DFT results

Q: What does PBEsol ΔSCF on r2SCAN geometries give for a tungsten divacancy in 2H-WSe2 (2H polytype, at the measured lattice, charge 0, atom: Se with 2 W at 2.47 to 2.54 Å, 2.5 Å from the defect) (remark: such values missed their lab check, which had only other elements)?
A: The Se 3d BE shift vs. pristine crystal is -0.97 eV.